Simulation summary

PBEsol ΔSCF on r²SCAN+rVV10 geometries predicts that a Cl atom (in AlCl2; bonded to Al; accepting an H bond from O; one of 2 alike) of the adsorbed product of the step O-H* + AlCl3 → O-AlCl2* + HCl on α-cristobalite SiO2(101) with 4.9 single silanols per nm² (coverage 0.61 per nm²) (remark: not checked against measurements; the product may have lower forms) has a Cl 2p3/2 BE shift (reference: Cl attached to Al in AlCl$_3$ vapor) of -1.30 eV.
HSE06-D3(BJ)//r²SCAN+rVV10 predicts that the reaction N-H* + Hf(NMe2)4 → N-Hf(NMe2)3* + HNMe2 (Hf(NMe2)4 = tetrakis(dimethylamido)hafnium) at a full inhibitor layer of methanesulfonic acid (bound by MeSO3H + NH2* → CH3SO3* + NH3; 3.4 per nm²) on amorphous Si$_3$N$_4$ with surface densities of 4.3 NH$_2$ and 4.3 NH per nm² (slab cell with a surface area of 1.16 nm²) (remark: not checked against measurements; its edge-sharing tetrahedra may be unusually reactive; one patch of a glass that a learned potential made; the slab has a lower form) has a ΔE$_{TS}$ (vs. separated reactants) of 1.43 eV, a surface reaction barrier starting from the adsorbed state of 2.28 eV, a shift of the transition-state energy by the inhibitor, inhibited less uninhibited surface, each at its best site of 2.36 eV, an adsorbed-product state energy with respect to the isolated reactants of 1.45 eV and a net reaction energy with reactants and products at infinite separation of -0.12 eV.
ωB97X-D3(BJ) gives gaseous GeH3Et (name: ethylgermane) a zero-point vibrational energy of 2.428 eV.
LAK on r²SCAN geometries predicts that an O atom (bonded to 1 In and 2 Ga; 3.70 Å from the defect) at interstitial H (charge -1; as H on metal; nearest metals Ga at 1.6 Å, In at 1.9 Å, Ga at 2.7 Å, In at 2.9 Å and Ga at 3.0 Å) in amorphous InGaO_x (In/Ga = 1/1) (remark: such values missed their lab check; a learned potential made the glass; usually not the lowest form at this charge) has a nuclear quadrupole coupling constant C_Q of ¹⁷O of 3.52 MHz.
PBEsol gives AlB2-type ScB$_2$ (remark: not checked against measurements) a (ħω_p,a)² of 33.6 eV² and a ħ²ω_p² (Drude, E ∥ c) of 29.0 eV².
r²SCAN+rVV10 on rev-vdW-DF2 geometries predicts that an ordered monolayer of the carboxylic acid C12H24O2 (R-COOH → RCOO* + ½ H2, R = undecyl) on clean molybdenum (110) surface (3.58 × 10¹⁴ molecules/cm², 1 per cell) (remark: not checked against measurements; a carboxylate has bent over, and binds through its carbon too) has a monolayer formation energy per molecule from the uncoated substrate and the vapor (negative values favorable) of -3.40 eV.
ωB97X-D3(BJ) gives gaseous Pt(OH)2⁺ (doublet, cation of: dihydroxoplatinum) (remark: a ground state's spin is unsure) a zero-point vibrational energy of 0.741 eV, a smallest harmonic wavenumber of 114 cm⁻¹ and a highest harmonic vibrational frequency of 3723 cm⁻¹.
r2SCAN gives an O atom (bonded to 4 In; 3.44 Å from the defect) at an O vacancy (charge +2; the missing O was bonded to 3 In and 1 Zn; nearest metals In at 2.4 Å, In at 2.6 Å, Zn at 2.6 Å, In at 2.7 Å and In at 3.3 Å) in amorphous phase of In-Ga-Zn-O with 4:1:1 cation stoichiometry (remark: not checked against measurements; a learned potential made the glass; without the cell's charged background, about 0.2 eV higher per unit of positive charge; with the core hole its sign may differ) an initial-state O 1s core-level binding energy shift relative to the O average in the defect-free film of 0.67 eV and an initial-state oxygen 1s core-electron binding energy minus that of the same atom without the defect of 0.29 eV.
rev-vdW-DF2 predicts that gaseous Rh(C7H9O2)3 (C7H9O2 has SMILES CC(=O)C1=C([O-])CCC1) (from the crystal with space group P21/c, 4 formula units per primitive cell, hypothetical packing copied from the Al analogue) has a dipole moment of 0.25 D and an average Rh-O bond distance of 2.008 Å.
ωB97M-V//ωB97X-D3(BJ) gives gaseous Y(SMe)3 (name: tris(methanethiolato)yttrium) an energy of the relaxed cation relative to the cation at the neutral geometry of -0.86 eV and an anion relaxation energy (E$_{relaxed}$ − E$_{neutral}$ geometry) of -0.13 eV.
optB88-vdW//rev-vdW-DF2 predicts that the reaction Ru(cymene)(tmm)* → Ru(CH2C(CH)CH2)(cymene)* + H* on Ru(0001) (cymene: p-cymene, tmm: trimethylenemethane) (remark: the same calculation in rev-vdW-DF2 missed its lab check; the path may rise further; only an estimate, as no saddle converged) has an activation energy from the adsorbed reactant of 0.54 eV and an apparent activation energy relative to the gas-phase reactant of -1.19 eV.
r2SCAN predicts that Sn-doped 3C-SiC (F-43m) with 6.25% of the C sites substituted (3.0×10²¹ cm⁻³) (periodically doped with neutral impurities, r2SCAN cell parameters from before doping, excluding SOC) (remark: not checked against measurements; the doped cell is a semimetal; the conduction band edge is ill-defined) has an E(lowest split CBM level, doped) − E$_{CBM}$(undoped) of -0.677 eV, an unfolded spectral weight of the lowest component of the split conduction band minimum of 29 %, a shift of the second-lowest split CBM level upon doping of 0.193 eV and a spectral weight of the second-lowest CBM-derived level of 64 %.
RPBE ΔSCF on r²SCAN+rVV10 geometries predicts that a Ni atom (in C3NiO3; bonded to 3 C, and to Si and 2 Ni of the surface) of reacted Ni(CO)4 (split into C3NiO3 (on Ni and Si) and CO (on Ni)) on clean NiSi(010) slab (Miller indices referred to the Pnma cell with b shortest) (θ = 0.89 nm⁻²) (remark: its lab check passed, but had no case like this; the thin slab distorts; the surface is metastable, as it has a lower form; its calibration, in a metal, may not carry over; other products may be lower; less sure for a transition metal in a compound) has a Ni 2p3/2 BE (vs. E$_F$, one-point calibration to experiment) of 854.15 eV.
DD-PBE0 on HSE06 geometries predicts that the sulfur–vacancy pair (SSi–VSi) in Si (charge -1, spin 1/2, about Cs symmetry, nucleus: Si with 4 Si at 2.36 to 2.38 Å, 6.24 Å from the atom with the most spin, mean of 2 alike) (remark: sensitive to the k-mesh) has a Voronoi atomic spin population ρ of 0.016 electrons.
B2GP-PLYP-D3(BJ)//ωB97X-D3(BJ) gives gaseous CuI2 (name: copper diiodide) (remark: not checked against measurements; the double hybrid and the other functionals disagree) an adiabatic electron affinity of 5.05 eV.
HSE06-D3(BJ)//r²SCAN+rVV10 gives the reaction [C4H9S]* + Hf(MeCp)2Me2 → Me* + [C4H9S]Hf(MeCp)2Me (Hf(MeCp)2Me2 = dimethylbis(methylcyclopentadienyl)hafnium) at a full inhibitor layer of butanethiol (bound by BuSH + OH* → C4H9S* + H2O; 3.3 per nm²) on amorphous HfO2 with 6.7 OH per nm² (1.19 nm² cell) (remark: not checked against measurements; one patch of a glass that a learned potential made; the separated products may be too high) a net reaction energy with reactants and products at infinite separation of 0.45 eV.
r²SCAN+rVV10 gives the band of the Si-H stretch of SiH bonded to Ge and two Si (one mode per cell) at the reacting site after the step GeH4(g) → GeH3* + H* (at the two atoms of one dimer (bare Si and bare Si)) on clean Si0.75Ge0.25(001)-2×1 (A$_{cell}$ = 2.4 nm²) (remark: the product may have lower forms) a wave number (harmonic) of 2158 cm⁻¹, a fundamental frequency in the Morse oscillator model of 2077 cm⁻¹ and a harmonic wavenumber after deuteration (H → D) of 1552 cm⁻¹.
LC-ωPBE-D3(BJ)/SMD//B3LYP-D4 gives aq. HO$_2$⁻ oxidation of Si(SiH$_3$)$_2$(OH)-SiH$_3$ (Si-Si bond, Si cluster model) (explicit solvation by 6 extra waters, 1 molar etchant, oxidation in more than one elementary step) (remark: this method missed its lab check) a complexation free energy at 25 °C (reactant complex minus separated reactants) of -8.6 kJ mol⁻¹, a ΔG of TS1 for Si-O bond formation at 25 °C with respect to the separate reactants of 33.3 kJ mol⁻¹, a Gibbs free energy change for forming the intermediate adduct from the separated reactants at 25 °C of 17.7 kJ mol⁻¹, a free energy of the second transition state (Si–O bond forming, Si–Si and O–O bonds breaking, hydrogen transfer) with respect to the isolated reactants at 25 °C of 36.9 kJ mol⁻¹ and a ΔG of the product complex vs. separated reactants (25 °C) of -515.0 kJ mol⁻¹.
DD-PBE0 + transition-state theory with r²SCAN prefactors predicts that interstitial H in amorphous In-Ga-Zn oxide (In:Ga:Zn = 2:1:3) (162-atom sample no. 6) (remark: a learned potential made the glass; the activation energy is too high, to judge by measurements) has a log10 of the defect diffusivity in cm²/s, charge +1, 100 °C of -20.2, a log10 of the defect diffusivity in cm²/s, charge +1, 200 °C of -16.2, a log10 of the defect diffusivity in cm²/s, charge +1, 300 °C of -13.6 and a log10 of the defect diffusivity in cm²/s, charge +1, 400 °C of -11.7.
a collision-limit estimate on r²SCAN-D4//PBE0-D3(BJ) predicts that the gas-phase reaction Ru(Me-amd)2(CO)2 → Ru(Me-amd)(CO)2 + Me-amd (Me-amd: N,N'-dimethylacetamidinato) (remark: not checked against measurements) has an upper bound on log10(k∞/s⁻¹) at 200 °C of -10.4, an upper bound on log10(k∞/s⁻¹) at 300 °C of -4.8 and an upper bound on log10(k∞/s⁻¹) at 400 °C of -0.8.
r²SCAN+rVV10 on rescaled PBEsol geometries predicts that the (111) surface, terminated by nitrogen atoms, of titanium nitride TiN (Fm$\bar{3}$m, #225) (reconstruction not included) (remark: not checked against measurements) has a surface formation energy (chemical potentials midway between the pure elements' limits) of 3.54 J m-2.
PBEsol gives a single Rh adatom at an Cu-substituted B-type step of Rh(111), with every second edge atom replaced by Cu (remark: the same calculation in r2SCAN+rVV10 missed its lab check on metal adatoms; the added element's arrangement is assumed; one such structure, met by chance) a ΔE$_{ads}$ relative to the free atom, after incorporation into or rearrangement of the surface of -6.498 eV.
r²SCAN+rVV10 predicts that vacancy-compensated antipolar Pbca-Hf$_{0.5}$Zr$_{0.5}$O$_2$ (12.5 cation% Al, 6.25 cation% Ti, 3.12% of O sites vacant) (relaxed lattice parameters and positions (zero stress), one Hf$_{13}$Zr$_{13}$Al$_4$Ti$_2$O$_{62}$ SQS, no configurational averaging) has an effective CN of Al of 5.1, a mean bond length around Al of 1.899 Å, an effective CN of Hf of 6.6, a mean bond length around Hf of 2.124 Å, an effective CN of Zr of 6.6 and a mean bond length around Zr of 2.135 Å.
optB88-vdW on rev-vdW-DF2 geometries predicts that an ordered monolayer of the carboxylic acid C13H26O2 (R-COOH → RCOO* + ½ H2, R = dodecyl) on clean tantalum (110) surface (5.21 × 10¹⁴ molecules/cm², 2 per cell) (remark: this kind of calculation missed its lab check; such changes were mostly too negative; noisy by about 0.05 eV; a carboxylate has bent over, and binds through its carbon too) has a WF shift vs. uncoated substrate of -1.72 eV.